Simulation summary

Within B2GP-PLYP-D3(BJ)//ωB97X-D3(BJ), the gas-phase dissociative electron attachment e⁻ + GeH2(SiH3) → GeH(SiH3)⁻ + H (remark: not checked against measurements) is found to have a thermochemical onset at 0 K of 1.00 eV. Within PBEsol + Boltzmann transport with a constant mean free path, SrIrGe$_{3}$ in I4mm, No. 107 (relaxed using the r2SCAN functional) (remark: not checked against measurements) is found to have an orbital MR (B ⊥ I, Bλ = 100 T nm, three-axis average) of 0.79 %, an orbital MR (B ⊥ I, Bλ = 1000 T nm, three-axis average) of 30 %, an orbital Δρ/ρ (B ∥ I, three-axis average, Bℓ = 100 T nm) of 0.32 % and an orbital Δρ/ρ (B ∥ I, three-axis average, Bℓ = 1000 T nm) of 11 %. Within HSE06 on r2SCAN geometries, an O atom (bonded to 2 In and 1 Ga; 2.82 Å from the defect) at interstitial H (charge +1; as a hydroxyl; nearest metals Ga at 2.5 Å, In at 2.6 Å, In at 2.6 Å, In at 2.9 Å and In at 2.9 Å) in amorphous In-Ga mixed oxide with a molar In-to-Ga ratio of 1:2 (remark: such values missed their lab check; a learned potential made the glass; includes a lasting rearrangement of the glass) is found to have a C_Q (e²qQ/h) of ¹⁷O of 4.50 MHz. SiO surface species on a Mo$_{3}$Si(110) slab with silicon termination was studied in optB88-vdW//rev-vdW-DF2 (remark: the same calculation in rev-vdW-DF2 missed its lab check on binding energies), where its G$_{ads}$ (harmonic), 10 Pa, 200 °C equals -1.31 eV, its G$_{ads}$ (harmonic), 10 Pa, 300 °C equals -1.06 eV and its G$_{ads}$ (harmonic), 10 Pa, 400 °C equals -0.82 eV. the gas-phase dissociative ionization e⁻ + Si(vinyl)Cl → Si(vinyl) + Cl⁺ + 2 e⁻ was studied in B2GP-PLYP-D3(BJ)//ωB97X-D3(BJ) (remark: not checked against measurements), where its thermochemical onset at 0 K equals 17.40 eV. gaseous Ga(nacnac)3 (nacnac: N,N'-dimethyl-2,4-pentanediiminato) was studied in PBE0-D3(BJ), where its total dipole moment equals 0.06 D, its energy of the highest occupied molecular orbital equals -4.98 eV, its calculated ΔE$_{HOMO}$-LUMO equals 4.51 eV, its ZPE equals 1535.9 kJ/mol, its entropy at 298 K and standard pressure equals 822 J/(mol K) and its harmonic ν̃ of the most intense IR band equals 1587 cm^-1. A Zn atom (with a share of the trapped electrons; neighbours O at 1.95, 1.96 and 2.07 Å; nearest metal In at 2.58 Å; 3.04 Å from the defect) at interstitial H (charge -1; as a hydroxyl; nearest metals Zn at 2.3 Å, Zn at 2.4 Å, Zn at 2.5 Å, In at 2.8 Å and Zn at 3.0 Å) in amorphous In-Zn oxide (In:Zn = 1:2) was studied in HSE06 on r2SCAN geometries (remark: such values missed their lab check; a learned potential made the glass; metals trap two of the electrons, and in HSE06 such forms are almost never as stable as charge +1), where its nuclear quadrupole coupling constant C_Q of ⁶⁷Zn equals 15.6 MHz and its quadrupole asymmetry parameter η equals 0.55. adsorbed SiH$_{4}$ on bare W(110) (associative (non-dissociative) adsorption at 0.88 nm⁻²) was studied in r2SCAN+rVV10 (remark: partly dissociated, with a bond stretched by over 18%; at best metastable, as a reacted form is lower in r2SCAN+rVV10), where its min. d(Si–W), adsorbate Si to surface W equals 2.51 Å, its min. d(H–W), adsorbate H to surface W equals 1.81 Å and its largest Δd(Si-H) on adsorption equals 0.270 Å. Within harmonic transition-state theory on RPBE//rev-vdW-DF2, the surface reaction CH$_{3}$CNCH$_{3}$_ads → CH$_{3}$NCCH$_{2}$_ads + H_ads on Al$_{3}$Sc(111), Al/Sc termination is found to have a log10 of the forward rate constant in s⁻¹ at 200 °C of 3.3, a log10 of the forward rate constant in s⁻¹ at 300 °C of 5.0, a log10 of the forward rate constant in s⁻¹ at 400 °C of 6.1 and a log10 of the backward rate constant in site⁻¹ s⁻¹ at 300 °C and unit coverages of 5.9. Within ωB97M-V//PBE0-D3(BJ), the gas-phase reaction SiHMe3 + HF → SiHMe2F + CH4 is found to have a reaction enthalpy ΔH$_{r}$ at T = 298 K of -146.1 kJ/mol, a Gibbs energy change on reaction at 298 K and 1 bar of -148 kJ/mol, a Gibbs energy change on reaction at 500 K and 1 bar of -148 kJ/mol and a Gibbs energy change on reaction at 700 K and 1 bar of -148 kJ/mol. the gas-phase dissociative ionization e⁻ + NHSiMe3 → (CH3)2SiNH⁺ + CH3 + 2 e⁻ (parent molecule: trimethylsilylaminyl radical) was studied in PBE0-D3(BJ)//ωB97X-D3(BJ) (remark: not checked against measurements), where its thermochemical onset at 0 K equals 10.01 eV. An O vacancy (charge +1) in amorphous multicomponent oxide with In, Ga and Zn cations in a mole ratio of 1:4:1 was studied in HSE06 on r2SCAN geometries (remark: not checked against measurements; a learned potential made the glass; such forms are almost never the stable ones; some sites may ionize in a larger cell), where its standard deviation of the full EPR spectrum due to In, Ga and H hyperfine coupling, averaged over 29 sites equals 171.4 mT, its minimum standard deviation of the full EPR spectrum due to In, Ga and H hyperfine coupling among 29 sites equals 36.6 mT, its largest overall EPR linewidth (standard deviation) from In, Ga and H hyperfine interactions across 29 sites equals 887.9 mT and its site-to-site scatter (1σ, 29 sites) in the standard deviation of the entire EPR pattern arising from In, Ga and H hyperfine interactions equals 202.7 mT.